Task: estimate the LDA (VWN) result for Ni2SiAl in P4/mmm (on the lattice of Ni2GaAl).
Answer: net magnetic moment 0.00 μB/atom

Task: estimate the RPBE result for Sb2TiScO6 in Pmm2.
Answer: density of states within about 0.2 eV of the Fermi level 0.248 states/eV per atom, spin polarisation near the Fermi level 63.93 % and largest spin moment on one atom 0.366 μB

Q: What does PBE give for YMn6Al6 in Immm?
A: The formation energy is -0.25 eV/atom.

Task: estimate the optB88-vdW result for WTiC in P3m1.
Answer: volume 12.6 Å³/atom

Q: What does PBE give for GaIn5Li6 in P3m1?
A: The volume is 19.6 Å³/atom.

Task: estimate the PBE result for PbCoNa2O4 in C2/m.
Answer: mean distance from the Pb site to its 6 nearest neighbours 2.246 Å

Q: What does PBEsol give for Ge5SiN8 in I-4 (remark: without LO-TO splitting)?
A: The highest zone-center phonon frequency is 865 cm-1.

Task: estimate the PBE+D3(BJ) result for GaIn3TeSe3 in Pm.
Answer: shear modulus (Hill average) 15.43 GPa, Young's modulus (Hill average) 38.82 GPa and Poisson's ratio (Hill average) 0.258